Computed values

formula, space group, system, theory, calculated smallest direct gap [eV], hole eff. mass (directional harmonic avg.) [m0]
GaZnAgS3, "Cm, #8", under biaxial strain of -2% in the (001) plane, HSE06 hybrid DFT, 2.037, 0.987